First-principles data

Cr4WSc (F-43m), neutral scandium-on-chromium antisite (Sc_Cr), 24-atom supercell by DFT-r2SCAN → mean outward shift of the defect site's first shell of neighbours 0.099 Å, largest shift of a host atom 0.112 Å
Ru3Mn8Nb (P3m1), neutral niobium-on-manganese antisite (Nb_Mn) (site 1 of 4), 36-atom supercell by DFT-r2SCAN → mean outward shift of the defect site's first shell of neighbours 0.082 Å, largest shift of a host atom 0.102 Å
SnCd6O8 (Fm-3m), neutral oxygen vacancy (V_O) (6-fold site), 30-atom supercell by DFT-r2SCAN → mean outward shift of the defect site's first shell of neighbours -0.040 Å, largest shift of a host atom 0.042 Å
Ir3LuB2 (P6/mmm), neutral lutetium vacancy (V_Lu), 36-atom supercell by DFT-r2SCAN → mean outward shift of the defect site's first shell of neighbours -0.019 Å, largest shift of a host atom 0.333 Å
Ni5CoFe2 (Pbam), neutral nickel vacancy (V_Ni) (site 2 of 3), 32-atom supercell by DFT-r2SCAN → mean outward shift of the defect site's first shell of neighbours -0.022 Å, largest shift of a host atom 0.068 Å
Sc7As2Te2 (Imm2), neutral scandium vacancy (V_Sc) (5-fold site), 33-atom supercell by DFT-r2SCAN → mean outward shift of the defect site's first shell of neighbours 0.018 Å, largest shift of a host atom 0.301 Å
ZrPdF6 (R-3), neutral palladium vacancy (V_Pd), 32-atom supercell by DFT-PBEsol → mean outward shift of the defect site's first shell of neighbours 0.201 Å, largest shift of a host atom 0.644 Å
TiNbGa6 (P4/mmm), neutral Ti-on-Ga antisite (next to 8 Ga and 4 Ti), 32-atom cell by DFT-r2SCAN → mean outward shift of the defect site's first shell of neighbours 0.004 Å, largest shift of a host atom 0.088 Å
AlGa3P2Sb2 (P3m1), neutral phosphorus-on-aluminum antisite (P_Al), 32-atom supercell by DFT-r2SCAN → mean outward shift of the defect site's first shell of neighbours 0.016 Å, largest shift of a host atom 0.115 Å
NiCu3 (P4/mmm), neutral Ni vacancy, 32-atom cell by DFT-r2SCAN → mean outward shift of the defect site's first shell of neighbours -0.019 Å, largest shift of a host atom 0.038 Å
Sc2InN3 (Pmmm), neutral In vacancy, 24-atom cell by DFT-r2SCAN → mean outward shift of the defect site's first shell of neighbours 0.105 Å, largest shift of a host atom 0.125 Å
Ti2NbHf3C6 (C2/m), neutral niobium-on-hafnium antisite (Nb_Hf) (site 1 of 2), 24-atom supercell by DFT-r2SCAN → mean outward shift of the defect site's first shell of neighbours -0.028 Å, largest shift of a host atom 0.031 Å
Cr2ZrBa3O9 (P-3m1), neutral barium vacancy (V_Ba) (site 2 of 2), 30-atom supercell by DFT-r2SCAN → mean outward shift of the defect site's first shell of neighbours 0.019 Å, largest shift of a host atom 0.300 Å
Zn2CdSe2Te (Cm), neutral selenium vacancy (V_Se) (next to 1 Cd and 3 Zn), 36-atom supercell by DFT-r2SCAN → mean outward shift of the defect site's first shell of neighbours -0.107 Å, largest shift of a host atom 0.983 Å
Fe2SSe (P4mm), neutral selenium vacancy (V_Se), 32-atom supercell by rVV10 (remark: doubtful) → mean outward shift of the defect site's first shell of neighbours -0.041 Å, largest shift of a host atom 0.113 Å
IrPTe (P213), neutral iridium vacancy (V_Ir), 24-atom supercell by DFT-r2SCAN → mean outward shift of the defect site's first shell of neighbours 0.041 Å, largest shift of a host atom 0.191 Å
Ba5Ge2Bi (I4/mcm), neutral barium vacancy (V_Ba) (14-fold site), 32-atom supercell by DFT-r2SCAN → mean outward shift of the defect site's first shell of neighbours -0.081 Å, largest shift of a host atom 0.299 Å
InMg5 (Cmmm), neutral indium-on-magnesium antisite (In_Mg) (site 3 of 3), 36-atom supercell by DFT-r2SCAN → mean outward shift of the defect site's first shell of neighbours -0.007 Å, largest shift of a host atom 0.056 Å
In3Cu8Hf (P3m1), neutral copper vacancy (V_Cu) (site 1 of 4), 36-atom supercell by DFT-r2SCAN → mean outward shift of the defect site's first shell of neighbours -0.073 Å, largest shift of a host atom 0.086 Å
Zn4Pt3La2Mg (P-4m2), neutral lanthanum-on-zinc antisite (La_Zn) (site 2 of 3), 30-atom supercell by DFT-r2SCAN → mean outward shift of the defect site's first shell of neighbours 0.136 Å, largest shift of a host atom 0.189 Å
In3SbSe2 (I4/mmm), neutral selenium-on-antimony antisite (Se_Sb), 30-atom supercell by DFT-r2SCAN → mean outward shift of the defect site's first shell of neighbours -0.033 Å, largest shift of a host atom 0.060 Å
NiLaGeN (P4/nmm), neutral lanthanum vacancy (V_La), 32-atom supercell by DFT-r2SCAN → mean outward shift of the defect site's first shell of neighbours 0.168 Å, largest shift of a host atom 0.197 Å
CaMg8Rh4 (C2/m), neutral Mg vacancy (next to 1 Ca, 5 Mg and 4 Rh), 26-atom cell by DFT-r2SCAN → mean outward shift of the defect site's first shell of neighbours -0.087 Å, largest shift of a host atom 1.804 Å
Au5AgGa (P4/mmm), neutral Au vacancy (12-fold site), 28-atom cell by DFT-r2SCAN → mean outward shift of the defect site's first shell of neighbours -0.046 Å, largest shift of a host atom 0.096 Å
CuCo4Ta (F-43m), neutral copper-on-cobalt antisite (Cu_Co), 24-atom supercell by DFT-r2SCAN → mean outward shift of the defect site's first shell of neighbours 0.019 Å, largest shift of a host atom 0.043 Å
Hf5Sn4 (P63/mcm), neutral Sn-on-Hf antisite (14-fold site), 36-atom cell by DFT-r2SCAN → mean outward shift of the defect site's first shell of neighbours 0.021 Å, largest shift of a host atom 0.146 Å
Pt3Hf5 (I4/mcm), neutral hafnium vacancy (V_Hf) (4-fold site), 32-atom supercell by DFT-r2SCAN → mean outward shift of the defect site's first shell of neighbours -0.205 Å, largest shift of a host atom 0.259 Å
SnSi7C2Ge6 (Imm2), neutral Si-on-Ge antisite (site 1 of 3), 32-atom cell by DFT-r2SCAN → mean outward shift of the defect site's first shell of neighbours -0.030 Å, largest shift of a host atom 0.032 Å
Pt9CrNb2 (P4/mmm), neutral platinum vacancy (V_Pt) (site 2 of 4), 24-atom supercell by DFT-r2SCAN → mean outward shift of the defect site's first shell of neighbours -0.039 Å, largest shift of a host atom 0.066 Å
Ag3PO4 (R3c), neutral silver vacancy (V_Ag), 32-atom supercell by DFT-PBEsol → mean outward shift of the defect site's first shell of neighbours 0.168 Å, largest shift of a host atom 0.207 Å
Ga2Pt2ScCa (P-3m1), neutral platinum-on-gallium antisite (Pt_Ga), 36-atom supercell by DFT-r2SCAN → mean outward shift of the defect site's first shell of neighbours -0.012 Å, largest shift of a host atom 0.182 Å
In5Ga3As3Sb5 (Cm), neutral In vacancy (site 4 of 5), 32-atom cell by DFT-r2SCAN → mean outward shift of the defect site's first shell of neighbours -0.363 Å, largest shift of a host atom 0.415 Å